Simulation summary

[r2SCAN] K6CuSi2O8 [P-1], neutral K vacancy, site 2i at 0.35 0.67 0.33, K-rich: defect formation energy = 2.91 eV
[HSE06] CuW0.75Mo0.25O4 [P-1], random alloy: calculated energy gap = 3.39 eV
[r²SCAN with HSE06 band edges] rhombohedral ordered Ga0.5Al0.5F3 [No. 148], S-for-F substitution (remark: further charges may be stable): zero-phonon line energy E_ZPL for capture of a hole by the defect with charge -1 = 6.04 eV, E_rel (h⁺ capture at q = -1) = 1.46 eV, mean phonon energy Eph for capture of a hole by the -1 charge state = 58 meV, Huang–Rhys factor S (lower bound, hole capture, q = -1) = 25.1, crossing-point barrier for nonradiative multiphonon hole capture by the center in charge state -1 = 3.58 eV, PL peak position for radiative hole capture by the -1 charge state = 4.58 eV
[r2SCAN] orthorhombic AsLaS3 [No. 33], (010) surface, top layer S, then 2 S: calculated electronic band gap of the surface = 0.44 eV
[r2SCAN] stannite-type Cu2FeSe4Sn, (101) surface, top layer half a layer of Sn, then Se: mean specific surface energy = 0.51 J/m^2, mean tensile surface stress τ (in-plane average) = 0.5 N/m
[HSE06] rutile SnO2 [P42/mnm], Ga on Sn's site next to Ga on Sn's site (remark: the host may rearrange around Ga_Sn–Ga_Sn(+1)): binding energy Eb (energy cost of separating the pair) for (Ga_Sn–Ga_Sn)^{1+} formed from Ga_Sn^{0} + Ga_Sn^{1+} = 0.27 eV
[r²SCAN with HSE06 band edges] tetragonal Ag2BeGeS4 [No. 82], Al-for-Be substitution, under the most favorable growth conditions for the defect: charge-state +1 formation energy (EF at the VB maximum) = -0.92 eV, charge-state -1 formation energy (EF at the VB maximum) = 3.69 eV, charge-state -2 formation energy (EF at the VB maximum) = 6.43 eV, charge-state -3 formation energy (EF at the VB maximum) = 9.12 eV
[HSE06] tetragonal AgInS2, N-for-S substitution: ε(1+/0) − Ev = 0.11 eV, Ec − ε(1+/0) = 1.42 eV, ε(0/1-) − Ev = 0.67 eV, Ec − ε(0/1-) = 0.85 eV
[r2SCAN] trigonal NaTb(SO4)2·H2O [No. 152], (10-10) surface, top layer O, then 3 O, H (out of OH), half a layer of H, S, NaTbO, S, half a layer of H and OH, from the bulk band edges (remark: 4f levels left out): VBM depth below vacuum = 7.79 eV
[r²SCAN with HSE06 band edges] wurtzite BN, H interstitial (remark: further charges may be stable): luminescence band width at 300 K for capture of a hole by the defect with charge -1 = 1.01 eV
[HSE06] wurtzite GaN [P63mc], S on N's site next to Zn on Ga's site: binding energy Eb (energy cost of separating the pair) for (S_N–Zn_Ga)^{0} formed from S_N^{1+} + Zn_Ga^{1-} = 0.84 eV
[r²SCAN+rVV10] trigonal La2S2Te [No. 164], (01-11) surface, top layer S, then La: calculated electronic band gap of the surface = 2.12 eV